First-principles data

When a two-dimensional crystal of CrSeI in Pmmn, No. 59 (number of layers: 3) is calculated with r²SCAN, the largest local magnetic moment (spin contribution) is 3.156 μ_B. When a Sb dopant on a Se site (3-fold site) in Se₂Cl in C2/m, No. 12 (1 out of 24) is calculated with r²SCAN+D3(BJ), the a is 12.95 Å, the cell parameter along the b axis is 3.604 Å, the unit-cell parameter c is 7.559 Å, the doped-site bond distance d_avg, averaged over the 3 nearest neighbours is 2.619 Å and the change in average atomic volume is 1.591 %.